Simulation summary

| compound | space group | case | functional | remark | result |
|---|---|---|---|---|---|
| wurtzite Al0.75Sc0.25N with Hf on 6.25% of the cation sites and compensating vacancies on 2.08% of the cation sites | - | (0001) film at -3% biaxial strain, one quasi-random Al32Sc12Hf3N48 cell | r²SCAN+rVV10 | - | average effective coordination number of N 3.7; average bond length lav of N 1.918 Å |
| HfRh₃ | No. 221 | - | r²SCAN + Boltzmann transport | this method missed its lab check | phonon-limited electrical resistivity at 295 K 11.1 μΩ cm; phonon-limited electrical resistivity at 373 K 14.3 μΩ cm; phonon-limited electrical resistivity at 673 K 26.2 μΩ cm |
| amorphous InGaZnO₄ | - | In atom (bonded to 6 O; 3.40 Å from the defect) at interstitial H (charge -1; as a hydroxyl; nearest metals Zn at 2.3 Å, Ga at 2.3 Å, In at 2.6 Å, Ga at 2.7 Å and Ga at 3.2 Å) | LAK on r²SCAN geometries | such values missed their lab check, which had only other elements; a learned potential made the glass; it may ionize in a larger cell; metals trap two of the electrons, and in HSE06 such forms are almost never as stable as charge +1; includes a lasting rearrangement of the glass | ¹¹⁵In nuclear quadrupole coupling constant (C_Q) 239 MHz |
| reaction COH(a) → CO(a) + H(a) on Al-terminated γ-TiAl(110) | - | - | optB88-vdW//rev-vdW-DF2 | not checked against measurements | ΔE_rxn (species adsorbed separately) -0.94 eV |
| isolated neutral F–Cs atom pair | - | b = 0 trajectory on the lowest electronic state found, as a function of relative translational energy | scalar-relativistic CCSD(T) | not checked against measurements | distance of closest approach at 1 eV 1.599 Å; distance of closest approach at 3 eV 1.531 Å; distance of closest approach at 10 eV 1.379 Å; distance of closest approach at 30 eV 1.183 Å; distance of closest approach at 100 eV 0.951 Å; distance of closest approach at 300 eV 0.728 Å |
| gas-phase reaction ZrCl3(NH2) → ZrCl2(NH2) + Cl | - | - | PBE0-D3(BJ) | not checked against measurements | bond dissociation enthalpy at 298 K 478.2 kJ/mol; entropy change of the reaction at 298 K and 1 bar 120 J/(mol K) |
| amorphous Si₂₈B₂₄N₅₄C₈H₁₀ cell representing SiBCN with 8 at.% H | - | reaction B-N + H2 → B-H + H-N of one molecule with one B-N bond, for one 1.55 Å B–N bond chosen for a low-energy transition state, attacked B bonded to 3 N, leaving N bonded to 2 B and 1 Si at 105° and 118° to that bond | PBE0-D3(BJ) on r²SCAN+rVV10 geometries | not checked against measurements; the glass is a bond-switching model; this glass's gap and easiest reactions may be those of defects | initial-state energy (molecule next to the bond) referenced to the free gas and the bare glass -0.19 eV |
| Pd(111) (clean surface) | - | Cl atom (bonded to 3 Pd of the surface) of the adsorbed product of the step MoO2Cl2 → MoO2Cl* + Cl*, surface coverage 0.95 nm⁻² | RPBE ΔSCF on r²SCAN+rVV10 geometries | its lab check passed, but had no case like this; the product may have lower forms | EB(Cl 2p3/2) (EF = 0, calibrated to one experimental line) 198.05 eV |
| isolated neutral Mg–Sc atom pair | - | energetically most favorable electronic state identified | scalar-relativistic r²SCAN | - | E_HOMO at R = 1.6 Å -2.89 eV; E_HOMO at R = 1.8 Å -3.37 eV; E_HOMO at R = 2 Å -3.43 eV; E_HOMO at R = 2.2 Å -3.40 eV; E_HOMO at R = 2.4 Å -3.47 eV; E_HOMO at R = 2.6 Å -3.38 eV |
| shorted MFM stack of TiN(110)/o-Hf₀.₅Zr₀.₅O₂(001) (Pca21)/TiN(110) | - | 8 cation planes thick, ordered alloy, rock-salt TiN strained to fit the film, abrupt single-domain model, polarization counted from cubic fluorite, at the interface that the polarization points toward | r²SCAN+rVV10 | not checked against measurements; the film reconstructed here | number of contacts from film O to electrode Ti, normalized by interface area 15.1 per nm²; shortest O(film)–Ti(electrode) distance 2.02 Å; average O(film)–Ti(electrode) contact distance 2.10 Å; number of contacts from film Zr to electrode N, normalized by interface area 6.3 per nm²; shortest Zr(film)–N(electrode) distance 2.08 Å; average Zr(film)–N(electrode) contact distance 2.34 Å |
| host-network oxygen near the interface of a-In₃GaZn₂O₈ covered by a-HfO₂ | - | 5.5 Å into the amorphous HfO2 from interface 1, total charge +1, reaction: O-H → H on another O, sought towards the channel's middle | HSE06 + transition-state theory with a kT/h prefactor | one path at one site in one model; not checked against measurements | log10 of the forward rate constant (s⁻¹) from the ZPE-corrected barrier at 125 °C 10.8; log10 of the forward rate constant (s⁻¹) from the ZPE-corrected barrier at 400 °C 11.9 |
| clean Si(001)-(2×1) surface | - | band of the symmetric Si-H stretch of SiH3 bonded to Ge (one mode per cell) at the reacting site after the step SiH4(g) → SiH3* + H* (at neighbouring atoms of two dimers in one row (bare Si and bare Ge)), computational cell 2.4 nm² in area | PBEsol | the product may have lower forms | wave number (harmonic) 2139 1/cm |
| In-Zn-O in the amorphous phase (In:Zn at. ratio 2:1) | - | O atom (bonded to 2 In and 1 Zn; 3.46 Å from the defect) at interstitial H (charge -1; as a hydroxyl; nearest metals In at 2.3 Å, Zn at 2.3 Å, In at 2.4 Å, In at 2.5 Å and In at 2.9 Å) | LAK on r²SCAN geometries | such values missed their lab check; a learned potential made the glass; it may ionize in a larger cell; metals trap two of the electrons, and in HSE06 such forms are almost never as stable as charge +1; includes a lasting rearrangement of the glass | ¹⁷O quadrupole coupling C_Q (eQV_zz/h) 2.37 MHz |
| wurtzite AlN | P63mc | Ru on Al's site, in its lowest form at each charge | HSE06 | not checked against measurements | lowest eigenvalue of the elastic dipole tensor in charge state 0 (positive for lattice expansion) 0.3 eV; intermediate principal elastic dipole component, charge 0 (sign convention: positive = expansive) 6.1 eV; largest principal value of the elastic dipole tensor in charge state 0 (positive for lattice expansion) 11.8 eV |
| reaction Ru(acac)* + H* → Ru* + Hacac* on Al-terminated RuAl(100) | - | Hacac: acetylacetone (enol), acac: acetylacetonate | RPBE//rev-vdW-DF2 | this method puts whole depositions too far uphill | ΔE_rxn (species adsorbed separately) 0.39 eV |
| polar orthorhombic (Pca21) HfO2 with Al on 12.5% of the cation sites and compensating vacancies on 3.12% of the O sites, with the dopants filling adjacent cation planes in turn, normal to the polar phase's c axis | - | stress-free, Hf28Al4O62 cell, single domain, axis 1 the long one and 3 along the polarization as counted from fluorite | LDA | not checked against measurements; uncertain, as one strain is very soft | piezoelectric strain constant d33 -1.6 pm/V; piezoelectric strain constant d31 -3.2 pm/V; piezoelectric strain constant d32 -1.4 pm/V; piezoelectric strain constant d15 -3.7 pm/V; piezoelectric strain constant d24 13.9 pm/V |